Computed values

Compound & Space group & System & Theory & Ionization energy [eV] & experimental value \\
\hline
zircon-type LuVO$_4$ & I4$_1$/amd & (110) surface, 9.9-Å-thick slab & DFT-PBEsol & 7.7 & - \\
zinc-blende ZnO & - & (110) surface, 9.7-Å-thick slab & DFT-PBEsol & 6.0 & ZnO (P63mc): ionisation energy = 7.92 eV \\